Calculated properties

We ran HSE06 on magnesium selenate (MgSeO₄) (Cmcm) and found that its magnetization M is 0.00 μB/atom.